Calculated properties

gaseous AsH2Cl, name: chloroarsine by r²SCAN-D4//ωB97X-D3(BJ) (remark: this method's mean absolute error is over its lab check's limit) → first vertical ionization energy 10.13 eV
gaseous BH3(OH2), name: aquatrihydridoboron by ωB97M-V//ωB97X-D3(BJ) (remark: not checked against measurements) → first vertical ionization energy 11.13 eV, IE_ad 9.45 eV
gaseous AlMe2(PH3), name: dimethyl(phosphine)aluminium by ωB97M-V//ωB97X-D3(BJ) (remark: not checked against measurements) → first vertical ionization energy 5.86 eV, IE_ad 5.09 eV, electron affinity at the fixed neutral geometry 0.24 eV, adiabatic EA 0.66 eV, anion vertical detachment energy 0.90 eV
gaseous HfCl3(NH2), name: amidotrichlorohafnium by r²SCAN-D4//ωB97X-D3(BJ) (remark: not checked against measurements) → first vertical ionization energy 9.99 eV, IE_ad 9.64 eV, electron affinity at the fixed neutral geometry 0.17 eV, adiabatic EA 0.65 eV, anion vertical detachment energy 2.18 eV
gaseous OsH4, name: osmium tetrahydride by ωB97M-V//ωB97X-D3(BJ) (remark: not checked against measurements) → first vertical ionization energy 9.17 eV, IE_ad 8.47 eV, electron affinity at the fixed neutral geometry 0.55 eV, adiabatic EA 1.16 eV, anion vertical detachment energy 1.62 eV
gaseous SeF4, name: selenium tetrafluoride by CCSD(T)//ωB97X-D3(BJ) (remark: not checked against measurements) → first vertical ionization energy 13.20 eV, IE_ad 12.46 eV, electron affinity at the fixed neutral geometry 0.44 eV, anion vertical detachment energy 4.37 eV
gaseous Ga(acac)3, name: tris(acetylacetonato)gallium by B2GP-PLYP-D3(BJ)//ωB97X-D3(BJ) (remark: not checked against measurements) → first vertical ionization energy 8.24 eV, IE_ad 7.57 eV, adiabatic EA 0.02 eV, anion vertical detachment energy 0.48 eV
gaseous ZnMe(OH), name: hydroxo(methyl)zinc by B2GP-PLYP-D3(BJ)//ωB97X-D3(BJ) (remark: not checked against measurements) → first vertical ionization energy 10.68 eV, IE_ad 10.08 eV
gaseous InCl2(NHtBu), name: (tert-butylamido)dichloroindium by r²SCAN-D4//ωB97X-D3(BJ) (remark: not checked against measurements) → first vertical ionization energy 8.75 eV, electron affinity at the fixed neutral geometry 0.49 eV, adiabatic EA 1.86 eV, anion vertical detachment energy 2.98 eV
gaseous SnF3(NH2), name: amidotrifluorotin by PBE0-D3(BJ)//ωB97X-D3(BJ) (remark: not checked against measurements) → first vertical ionization energy 11.41 eV, IE_ad 10.37 eV, electron affinity at the fixed neutral geometry 0.77 eV, adiabatic EA 1.77 eV, anion vertical detachment energy 3.28 eV
gaseous Ga(OMe)3, name: trimethoxogallium by B2GP-PLYP-D3(BJ)//ωB97X-D3(BJ) (remark: not checked against measurements) → first vertical ionization energy 10.09 eV, first adiabatic ionization energy (cation relaxes to a rearranged structure) 8.85 eV, adiabatic EA 0.66 eV, anion vertical detachment energy 1.86 eV
gaseous TeBr2, name: tellurium dibromide by PBE0-D3(BJ)//ωB97X-D3(BJ) (remark: not checked against measurements) → first vertical ionization energy 8.48 eV, IE_ad 8.45 eV, electron affinity at the fixed neutral geometry 1.19 eV, adiabatic EA 2.75 eV, anion vertical detachment energy 3.54 eV